DFT results

formula & system & functional & remark & reaction energy of ligand uptake [eV] \\
\hline
amorphous form of GaF$_{3}$ & reaction Ga* + F* + Zn(C2H5)2(g) → Ga(C2H5)* + ZnF(C2H5)(g) at a top Ga atom (originally bonded to 5 F), 1.39 nm² slab cell & RPBE//r²SCAN+rVV10 & not checked against measurements; one site of one small amorphous model & -0.89 \\
β-ZrF$_{4}$ (-111) surface & reaction ZrI2* + F* + HI(g) → ZrI3* + HF(g) at a top Zr atom (originally bonded to 6 F), 1.80 nm² slab cell & HSE06-D3(BJ)//r²SCAN+rVV10 & not checked against measurements & 0.32 \\